Simulation summary

crystal  symmetry  theory  result
Sn3GeSe4  Cm  LDA  mean atomic volume 29.1 Å3/atom
PbZn3SeTe3  Pmm2, #25  HSE06  E_form -0.52 eV atom⁻¹
RhCu2  C2/m, #12  PBEsol+DMFT  calculated band gap E_g 0.00 eV
ZrCuGe2  P4/nmm, #129  r2SCAN  lowest optical phonon frequency at Γ (imaginary shown as negative) 96.92 cm-1